When substitutional defect Sb_S in an unsupported 1T-HfS<sub>2</sub> sheet one monolayer thick is calculated with r²SCAN+rVV10 + spin-orbit coupling (remark: such values missed their lab check), the ε(2+/+) − E<sub>v</sub> is 0.22 eV, the E<sub>c</sub> − ε(2+/+) is 1.34 eV, the vacuum-aligned ε(+2/+1) is -6.42 eV, the ε(+/0) − E<sub>v</sub> is 0.74 eV, the donor ionization energy (+/0) is 0.82 eV and the vacuum-aligned ε(+1/0) is -5.90 eV. When a Bi substitutional on Hf in baddeleyite-type hafnium dioxide (net magnetization 0 μB (q = +1), 1 μB (q = 0)) is calculated with DD-r²SCAN (remark: one charge is never the lowest (negative U)), the ε(+/0) − E<sub>v</sub> is 2.57 eV and the donor ionization energy (+/0) is 4.01 eV. We ran DD-r²SCAN on a S substitutional on O in monoclinic zirconium oxide (lowest-energy configuration for each charge state) (remark: not checked against measurements) and found that its ε(2+/0) − E<sub>v</sub> is 2.44 eV, its d(E<sub>T</sub> − E<sub>V</sub>)/dp, +2/0 level is -14 meV/GPa and its d[E<sub>C</sub> − ε(+2/0)]/dP is 16 meV/GPa. We ran DFT-HSE06 on Re on Si's site in 4H-SiC [P63mc] (on the quasi-cubic site of Si, net spin 2 μB at charge +1 and 1 μB at charge 0) and found that its ε(+/0) − E<sub>v</sub> is 1.97 eV and its donor ionization energy (+/0) is 1.17 eV. When a Cd substitutional on Ga in gallium(III) nitride is calculated with DD-RSH-CAM (remark: this method missed its lab check), the ε(+/0) − E<sub>v</sub> is 0.38 eV, the donor ionization energy (+/0) is 3.26 eV, the acceptor ionization energy (0/-) is 0.90 eV and the E<sub>c</sub> − ε(0/-) is 2.73 eV. Experimentally, GaN (P63mc) has a defect level above the valence band of 550 meV (for Cd, acceptor on Ga site, low concentration) and a defect level above the valence band of 550 meV (for Cd, acceptor). We ran DD-r²SCAN on interstitial Si in beta-silicon nitride (net magnetization 1 μB (q = +3), 0 μB (q = +2), metastable geometry for q = +2) and found that its ε(3+/2+) − E<sub>v</sub> is 0.93 eV and its E<sub>c</sub> − ε(3+/2+) is 6.02 eV. We ran DD-RSH-CAM on a Ru substitutional on Nb in B-niobia (remark: less sure for a partly filled d or f shell) and found that its acceptor ionization energy (0/-) is 2.78 eV, its E<sub>c</sub> − ε(0/-) is 2.19 eV, its ε(-/2-) − E<sub>v</sub> is 3.36 eV, its E<sub>c</sub> − ε(-/2-) is 1.60 eV, its ε(2-/3-) − E<sub>v</sub> is 4.21 eV and its E<sub>c</sub> − ε(2-/3-) is 0.76 eV. When Cu substituting for W in free-standing monolayer 2H-WS<sub>2</sub> is calculated with r²SCAN+rVV10 + spin-orbit coupling (remark: such values missed their lab check), the ε(-/2-) − E<sub>v</sub> is 2.08 eV, the E<sub>c</sub> − ε(-/2-) is -0.37 eV and the vacuum-aligned ε(-1/-2) is -3.65 eV.